Computed values

r2SCAN meta-GGA gives O12Sc6Te (R-3, #148) a calculated direct gap Eg,dir of 4.265 eV.

r2SCAN meta-GGA gives a two-dimensional structure of zinc iodide a mean nearest-neighbour (NN) spacing of 2.852 Å, a thickness d from the bottommost to the topmost atom of 3.238 Å, a lattice parameter a of 4.066 Å and a mean bond length between the Zn site and its 6 nearest neighbours of 2.852 Å.

DFT (PBEsol) gives Al3Ir8Mg4Si (Pm-3m, #221) (remark: without LO-TO splitting) a top zone-centre optical mode of 408 cm-1.

r2SCAN+D3(BJ) predicts that HfNbSe6Zr (R3, #146) has an E_f of -1.32 eV/atom.

HSE06 hybrid DFT predicts that NbRu2Ta3 (P-1, #2) (remark: doubtful: the cells may differ in a second way, such as a distortion that only some of them made, so their differences needn't come from the stated change) has a DOS within ~0.4 eV of EF of 0.545 states/eV per atom.

r2SCAN meta-GGA gives Al2Mo2Ti (P4/mbm, #127) (-3.6% biaxial strain in the (110) plane) a volume per atom of 14.7 Å^3/atom.

DD-r2SCANH gives Cs6OTe2 (P-3m1, #164) (at 0.5 GPa) an onset of the high-absorption region (α ≥ 10/μm) of 3.881 eV, a reflectance at 589 nm of 11.63 %, a n at 589 nm of 2.035, an absorption index k at 589 nm of 0.000, a n at 193 nm of 1.908 and an absorption index k at 193 nm of 1.368.

DFT (PBEsol) predicts that Co2Fe5NiPt2 (P4mm, #99) (+2.4% biaxial strain in the (100) plane) has a net spin moment of 1.85 μB/atom.

OFR2 predicts that FeNi7B4 (Cmm2) (+1.5% shear strain between [001] and [010]) has a net spin moment of 0.18 μB/atom.

r2SCAN meta-GGA gives AlAs2In3Sb2 (P-4m2, #115) (+1.2% uniaxial strain along [100]) a lattice parameter c of 12.32 Å, a density ρ of 5.258 g/cm3, a mean nearest-neighbour (NN) spacing of 2.667 Å, a shortest In–neighbor distance in the first coordination shell of 2.674 Å, a largest In–ligand distance in the first coordination shell of 2.801 Å and a ⟨ε⊥⟩ of -0.333 %.

HSE06 hybrid DFT predicts that Ba4CoCuSi6 (Fmm2, #42) has a calculated VBM–CBM gap of 0.00 eV.

BKS (force field) gives moganite (SiO2) (C2/c) (+1.5% uniaxial strain along [100]) (remark: doubtful) a ΔE vs. the undeformed cell of 0.986 meV per atom and a σ_uniaxial (tensile > 0) of 1.746 GPa.

r2SCAN meta-GGA gives MnSe8Ti4 (R-3m, #166) (remark: doubtful) a volume per atom of 22.1 Å^3/atom.

MS2 gives Ba3Sr2Nb4O15 (P3m1) (remark: doubtful: it includes the strain energy of another functional's geometry) an E_f of -3.00 eV/atom.

r2SCAN meta-GGA predicts that TaW2 (P63/mmc, #194) has a bulk modulus B0 of 268 GPa.

HSE06 hybrid DFT gives AlFeGa (I4mm, #107) (at 4 GPa) a calculated VBM–CBM gap of 0.96 eV.

r2SCAN+SOC gives CN4Ta3Zr2 (P3m1, #156) an E_f of -1.16 eV/atom.

SCAN predicts that Al4As4InP (R3m, #160) has a calculated VBM–CBM gap of 1.11 eV.

HSE06+D3(BJ) gives NbOTa (P4mm, #99) a calculated VBM–CBM gap of 0.00 eV.

DFT-LDA gives Te8TiV3 (R-3m, #166) (spins parallel) a largest local spin magnetic moment μ_spin of 0.297 μ_B, a DOS within ~0.4 eV of EF of 0.797 states/eV per atom and a spin polarization near EF of 33.49 %.

HSE06 hybrid DFT predicts that GeO3Ti (P4mm, #99) (at 8 GPa) has a lattice parameter a of 3.711 Å, a lattice parameter c of 4.170 Å, a density ρ of 4.873 g/cm3, a mean nearest-neighbour (NN) spacing of 1.888 Å, a shortest Ti–neighbor distance in the first coordination shell of 1.694 Å and a largest Ti–ligand distance in the first coordination shell of 1.694 Å.

DFT (PBEsol) gives cadmium titanate (Pna21, #33) an E_f of -2.34 eV/atom. Measurements on CdTiO3 (hexagonal, R-3) find a formation enthalpy of -1186.6 kJ/mol (298 K).

HSE06 hybrid DFT predicts that La4O8Pt (Cmmm, #65) (at 1.5 GPa) has a volume per atom of 14.2 Å^3/atom.

HSE06 hybrid DFT gives AsSe4Tl3Zn (P1, #1) (+1% biaxial strain in the (001) plane) a calculated VBM–CBM gap of 0.77 eV.